DFT results

At the r2SCAN+U level, monoclinic strontium manganese pyrophosphate (SrMnP2O7) (P21/c) shows a shear modulus of 37.2 GPa, a Young's modulus of 94.3 GPa, a Poisson ratio of 0.27, a density of 3.62 g/cm³, a hydrostatic bulk modulus of 66.2 GPa and a universal anisotropy index of 0.25. According to r2SCAN, monoclinic BaAu4Ge2 (C2/m) has a reflectance (450 nm) of 49 %, a reflectance (550 nm) of 55 %, a reflectance (633 nm) of 54 % and a reflectance (650 nm) of 54 %. According to r2SCAN, rhombohedral Tl2Ti(IO3)6 (R-3) has an energy of formation of -0.73 eV/atom. At the r2SCAN+rVV10 level, orthorhombic Ba3LaS4 (Cmmm) shows an electrons per atom (filled shells, Ba 5p) of 6.0, a band centre from the Fermi level (filled shells, Ba 5p) of -14.16 eV, an electrons per atom (filled shells, La 5d) of 2.0, an electrons per atom (filled shells, La 4f) of 0.2, a band centre from the Fermi level (filled shells, La 4f) of -3.35 eV and an electrons per atom (filled shells, S 3p) of 5.2. At the r2SCAN+U+rVV10 level, monoclinic TlCu3Br8 (Pm) shows a nearest neighbours (Cu–Br) of 2.38 Å and a nearest neighbours (Tl–Br) of 2.65 Å. At the r2SCAN level, orthorhombic Ho3GaS6 (Cmc21) shows an elastic constant (C44) of 26.4 GPa, an elastic constant (C55) of 28.7 GPa and an elastic constant (C66) of 26.1 GPa. According to r2SCAN, orthorhombic Cs2PbGeO4 (Pmmn) has a mean electron mass of 1.40 m_e. At the r2SCAN+U level, SrCrVO5 (C2/c) shows an electrons per atom (filled shells, Cr 3d) of 4.0, a band centre from the valence band top (filled shells, Cr 3d) of -2.75 eV, an electrons per atom (filled shells, V 3d) of 2.9, a band centre from the valence band top (filled shells, V 3d) of -5.56 eV, an electrons per atom (filled shells, O 2p) of 4.9 and a band centre from the valence band top (filled shells, O 2p) of -4.23 eV. According to r2SCAN, tetragonal BaPdAuSn2 (P4/nmm) has a reflectance (450 nm) of 44 %, a reflectance (550 nm) of 64 %, a reflectance (633 nm) of 66 % and a reflectance (650 nm) of 65 %. According to r2SCAN, tetragonal SrScHfPt2 (I-4m2) has a resistivity times mean free path along worst axis of 18.6 ×10⁻¹⁶ Ω m². According to HSE06, monoclinic Tl3SmSb2Se6 (C2/m) (remark: 4f levels left out) has a calculated band gap of 1.11 eV. At the r2SCAN level, orthorhombic Cr2IrAl2B2 (Cmmm) shows a log moment slope with log volume of 3.27 and a hydrostatic bulk modulus of 242 GPa. According to r2SCAN, Eu5Pt4 (Pnma) has a mean Bader basin volume (Eu) of 20.2 Å³ and a mean Bader basin volume (Pt) of 31.7 Å³. At the r2SCAN level, monoclinic Ca8Au2Bi (C2/m) shows a field gradient Vzz (Bi) of 29.5 ×10²¹ V/m², a field gradient's asymmetry (Bi) of 0.70, a quadrupole coupling size (Bi) of 301 MHz and a highest NQR line (Bi) of 48.2 MHz. At the r2SCAN+rVV10 level, monoclinic FeTa2S6 (Cm) shows an elastic constant (C11) of 187 GPa, an elastic constant (C12) of 65.0 GPa, an elastic constant (C13) of 12.2 GPa, an elastic constant (C22) of 187 GPa, an elastic constant (C23) of 11.0 GPa and an elastic constant (C33) of 44.3 GPa. According to r2SCAN, orthorhombic Sc2FeGe2 (Pbam) has an electrons per atom (filled shells, Ge 4p) of 3.2 and a band centre from the Fermi level (filled shells, Ge 4p) of -3.16 eV.